Computed values

CuPdRh2Sc4 [No. 166] | r2SCAN meta-GGA | bare intraband plasma frequency ħω_p 4.93 eV | lowest plasmon energy ħω_pl 12.13 eV | plasmonic quality factor −ε1/ε2 at 633 nm 0.39 | opaque-surface solar absorptance α_sol 39 % | visible transmittance T_vis at a film thickness of 10 nm 47 % | spectral extent of optical hyperbolicity 0.00 eV